DFT results

| Crystal | Space group | experiment | Theory | Highest spin moment of any atom [μ_B] |
|---|---|---|---|---|
| orthorhombic C2K2MnO6 | Fdd2, no. 43 | - | PBE+U | 4.620 |
| orthorhombic CoFeSi2V | Pbcm, no. 57 | - | DFT-PBE | 1.030 |
| cubic CaMn4O12Zn3 | Im-3, no. 204 | - | DFT-r2SCAN | 2.880 |
| MnP-type FeP | Pnma, no. 62 | ordered moment 0.41 μB (MnP type, for Fe, double helix) | DFT-r2SCAN | 1.080 |